{"compound": "reaction cyclo[C(CHCH₂)CCCHCH]* → cyclo[C(CHCH)CCCHCH]* + H* on Al-terminated NiAl(100)", "method": "RPBE//rev-vdW-DF2", "transition-state energy relative to the adsorbed reactant [eV]": 0.51}
{"compound": "OH- and H-passivated Ge(100)-2×1 (one of each per dimer, OH lining one side of the row and H the other)", "system": "C atom (in C2H6Ga; bonded to 3 H and Ga; one of 2 alike) of the adsorbed product of the step O-H* + GaMe3 → O-GaMe2* + CH4, adsorbed at an areal density of 0.78/nm²", "method": "PBEsol ΔSCF on r2SCAN+rVV10 geometries", "remark": "its lab check passed, but had no case like this; the product may have lower forms", "C 1s BE (vs. E_vac of the adsorbate-free surface, one-point calibration to experiment) [eV]": 288.41}
{"compound": "Si–C bond cleavage by aqueous OH⁻ in the low-k organosilicate cluster model Si(OH)₃-CH₃", "system": "1 extra explicit H2O, etchant concentration 1 mol/L, stepwise via adduct", "method": "DLPNO-CCSD(T)/CBS//B3LYP-D4 plus ωB97M-V/SMD solvation", "remark": "this method missed its lab check; with so few waters the separated reactants lie too high, so the etchant seems too reactive", "ΔG_RC relative to isolated reactants (T = 25 °C) [kJ/mol]": -17.1, "ΔG_TS1 referenced to the separate reactants (Si–O bond making and H transfer, T = 25 °C) [kJ/mol]": 34.2, "free energy of the adduct intermediate relative to the isolated reactants at 25 °C [kJ/mol]": 8.1, "G_rel of TS2 (Si–C scission + 2 H transfers, 25 °C, zero at isolated reactants) [kJ/mol]": 96.5, "product-complex free energy at 25 °C, referenced to the free reactants [kJ/mol]": -118.1}
{"compound": "monoclinic gallium sesquioxide", "system": "(Ti_Ga + Ca_Ga) complex, charge +1, spin 1/2, on the Ga site with 6 O at a mean 2.00 Å and the Ga site with 6 O at a mean 2.00 Å, about C1 symmetry, nucleus: Ca with 6 O at 2.14 to 2.30 Å, part of the defect, 2.3 Å from the atom with the most spin", "method": "r2SCAN on HSE06 geometries", "remark": "the sign means little, as η is near 1", "⁴³Ca quadrupolar coupling constant C_Q [MHz]": -3.71}
{"compound": "oxygen incorporated interstitially at the coincidence phase boundary between (001)-oriented TiSi₂ in the C54 structure and N-terminated, (111)-oriented TiN", "system": "solute coverage of one atom per 1.38 nm², surface unit cells matched 7:19, relative rotation 4.2°, -3.1% and -3.6% strain on TiN, a < b < c setting", "method": "r²SCAN", "remark": "not checked against measurements; an idealized interface, with no sites tried inside the TiN; may depend strongly on the coverage; the fracture surfaces are metastable; the host has moments that may be an artifact; the conductor would break within itself first", "free surface segregation energy, bulk TiSi₂ interstitial site → TiN fracture surface (negative when surface-bound) [eV]": 0.74}
{"compound": "the reaction NiCl* + H* → Ni* + HCl* on Ni/Si-terminated NiSi(010) (axes b < a < c)", "method": "harmonic transition-state theory on r2SCAN+rVV10//rev-vdW-DF2", "remark": "the same calculation in rev-vdW-DF2 missed its lab check on barriers; the surface itself rearranges", "log10 of the forward rate constant in site⁻¹ s⁻¹ at 200 °C and unit coverages": -4.6, "log10 of the forward rate constant in site⁻¹ s⁻¹ at 300 °C and unit coverages": -1.4, "log10 of the forward rate constant in site⁻¹ s⁻¹ at 400 °C and unit coverages": 0.9, "log10(k_rev/s⁻¹) at 300 °C, per site at unit coverages": 11.3}
{"compound": "gaseous MgCp(NCO)", "system": "name: (cyclopentadienyl)(isocyanato)magnesium", "method": "binary-encounter-Bethe (BEB) theory on G0W0 levels//ωB97X-D3(BJ)", "remark": "not checked against measurements", "70 eV total electron ionisation (EI) cross-section [Å²]": 18.5, "100 eV total electron ionisation (EI) cross-section [Å²]": 18.1, "200 eV total electron ionisation (EI) cross-section [Å²]": 14.5, "500 eV total electron ionisation (EI) cross-section [Å²]": 8.54, "1000 eV total electron ionisation (EI) cross-section [Å²]": 5.19}
{"compound": "saturated GaN(101̄0) with one Ga–NH₂ bond per topmost Ga and one N–H bond per topmost N", "system": "band of the rock of NH2 bonded to Ga (one mode per cell) at the reacting site after the step N-H* + SiMe3(NMe2) → N-SiMe3* + HNMe2, 1.0 nm² supercell", "method": "rev-vdW-DF2", "remark": "the product may have lower forms", "harmonic frequency ω [1/cm]": 872}